Calculated properties

DFT-r2SCAN gives the palladium silver hydride PdAg15H2 [I4/mmm, no. 139] a crystallographic density Dx of 10.21 g/cm³, an E_coh of 2.85 eV/atom and a DOS at the Fermi level of 0.248 per eV per atom.
DFT-HSE06 gives Sn2TeBr2 [P-3m1] a computed minimum vertical gap between the valence and conduction bands of 1.56 eV.
DFT-r2SCAN gives Pt2As3P [R-3, no. 148] an atomic volume of 17 Å³ per atom.
r2SCAN+D4 gives WMo2Se4S2 [P3m1, no. 156] a magnetization M of 0.0 μB per atom.
r2SCAN+rVV10 predicts that the lithium palladium chloride Li2PdCl5 [C2/m, no. 12] has a minimum plasma frequency over polarization directions of 0.10 eV, a solar absorptance of a flat surface of 64 %, a negative of the ratio of the real to the imaginary part of the permittivity at 633 nm of 0.00, a R(633 nm) of 34 % and a VLT of a 10 nm film of 73 %.
r2SCAN+rVV10 gives HfGeTe4 [P-3m1] a formation enthalpy of -0.4 eV/atom.
DFT-r2SCAN gives the magnesium cobalt boride MgCo2B2 [I4/mmm, no. 139] an electrical resistivity of a square nanowire 8 nm wide at 300 K (r2SCAN) of 27.7 μΩ cm.
r2SCAN, from the Fermi surface gives CaNi5 [P6/mmm] a ⟨ħω_p⟩ of 4.41 eV.
DFT-r2SCAN gives the scandium hafnium nitride ScHfN2 [I41/amd, no. 141] a crystallographic density Dx of 9.13 g/cm³, an E_hull (compound itself excluded from the hull) of -7 meV atom⁻¹, an E_coh of 7.11 eV/atom and a DOS at the Fermi level of 0.22 per eV per atom.
PBEsol, for the best-conducting or the mean polarisation gives the Ba-Pt-Bi compound BaPtBi [P213, no. 198] (wavelength: 633, thickness: 10) a lowest plasmon energy ħω_p (highest-conductivity or averaged polarization) of 10.53 eV.
DFT-PBEsol gives NaBe2As2 [I4/mmm] a computed band gap of 0.0 eV.
DFT-r2SCAN gives HfTiCH2 [P3m1, no. 156] a magnetization M of 0.0 μB per atom.
DFT-HSE06 gives chalcopyrite CuBSe2 [I-42d, no. 122] a computed minimum vertical gap between the valence and conduction bands of 2.38 eV and a crystallographic density Dx of 5.68 g/cm³.
r2SCAN+rVV10 predicts that the rubidium thallium chloride Rb3Tl2Cl5 [P4/mmm, no. 123] has a formation enthalpy of -1.9 eV/atom.
r2SCAN+rVV10 gives the barium bismuth antimonide Ba3Bi5Sb4 [P4/mmm, no. 123] a formation enthalpy of -0.5 eV/atom.
a calculation of effective masses (r2SCAN on HSE06's structure, without spin-orbit coupling) predicts that double perovskite barium zinc tungstate has a direction-averaged hole mass of 1.06 m_e, an electron density-of-states effective mass of 3.47 m_e, an electron effective mass in the lightest direction of 1.58 m_e, a maximum directional electron effective mass of 1.58 m_e, a splitting between the lowest and next conduction bands at the conduction band minimum of 1.00 eV and a density of states effective mass of holes mdh of 9.88 m_e.